Calculated properties

Q: What does r2SCAN give for V3Ni (space group #223)?
A: The average volume per atom is 12.5 Å3/atom.

Q: What does r2SCAN+rVV10 give for Ca2PoI2 (space group P-3m1)?
A: The Ca–I nearest-neighbor distance is 3.14 Å and the Ca–Po nearest-neighbor distance is 3.24 Å.

Task: estimate the r2SCAN result for NdGdCu2O2S2 (space group #99).
Answer: formation energy per atom -2.19 eV/atom

Task: estimate the r2SCAN result for MgSi16O32 (space group #10).
Answer: average partial charge on magnesium by Bader partitioning 0.21 e, average partial charge on silicon by Bader partitioning 3.37 e and average partial charge on oxygen by Bader partitioning -1.69 e

Q: What does r2SCAN give for ordered CuSe0.5S0.5 (space group #122)?
A: The average volume per atom is 18.6 Å3/atom.

Q: What does r2SCAN give for TiMnPd14 (space group #123)?
A: The average volume per atom is 14.9 Å3/atom.

Task: estimate the r2SCAN result for Ba3O(CO4) (space group #140).
Answer: energy separation ΔE to the next valence band 0.00 eV

Task: estimate the r2SCAN+rVV10 result for BaAs2S4 (space group P21/c).
Answer: effective mass of electrons 1.30 m₀

Task: estimate the r2SCAN result for Ti4Nb2In2C (space group #139).
Answer: N_3d(EF) of Ti in states/(eV·Ti atom) 0.94, N_4d(EF) of Nb in states/(eV·Nb atom) 0.71, N_5s(EF) of In in states/(eV·In atom) 0.017, N_5p(EF) of In in states/(eV·In atom) 0.10 and N_2p(EF) of C in states/(eV·C atom) 0.12

Q: What does r2SCAN give for AgRuO4F (space group #12)?
A: The principal EFG component Vzz at the F site is -7.47 ×10²¹ V/m² and the EFG asymmetry parameter η at the F site is 0.86.

Task: estimate the r2SCAN result for LaAgBiO (space group P4/nmm).
Answer: formation energy per atom -1.75 eV/atom

Q: What does r2SCAN+rVV10 give for Cu2RhBr6 (space group #12)?
A: The magnetization M is 0.11 μB/atom.

Task: estimate the r2SCAN result for PtCuAuZn (space group #47).
Answer: ρλ product along the least favorable axis 24.9 ×10⁻¹⁶ Ω m²

Task: estimate the r2SCAN result for NaFeNbS3 (space group P21/m).
Answer: Fe–S nearest-neighbor distance 2.26 Å, Nb–S nearest-neighbor distance 2.48 Å and Na–S nearest-neighbor distance 2.83 Å

Task: estimate the r2SCAN result for NaIn2SbO6 (space group #146).
Answer: formation energy per atom -1.79 eV/atom

Q: What does r2SCAN give for NaCu2AsS4 (space group I-42m)?
A: The energy separation ΔE to the next valence band is 0.16 eV.

Q: What does r2SCAN give for Sc2TaRh5B2 (space group P4/mbm)?
A: The formation energy per atom is -0.85 eV/atom.

Task: estimate the r2SCAN result for BaPdZnSn2 (space group #119).
Answer: principal EFG component Vzz at the Sn site 11.3 ×10²¹ V/m² and EFG asymmetry parameter η at the Sn site 0.16

Q: What does r2SCAN+rVV10 give for CsHgI3 (space group #12)?
A: The average volume per atom is 45.1 Å3/atom.

Task: estimate the HSE06 result for Sr2Ca5Sn3N2 (space group Cmmm).
Answer: computed Eg^SOC 0.00 eV

Task: estimate the r2SCAN result for BaMgIn2Al (space group I-4m2).
Answer: ε2^inter(3 eV) 15 and ε2^inter(5 eV) 3.9

Task: estimate the r2SCAN result for Ta4SiSb2 (space group I4/mcm).
Answer: density of states at the Fermi energy 0.59 per eV per atom

Q: What does HSE06 give for double perovskite Sr2AlSbO6?
A: The computed min. direct gap is 4.13 eV, the computed Eg^SOC is 4.13 eV and the computed smallest same-k valence-to-conduction gap with SOC is 4.13 eV.

Task: estimate the HSE06 result for K2CaCd2O4 (space group #12).
Answer: computed bandgap 2.59 eV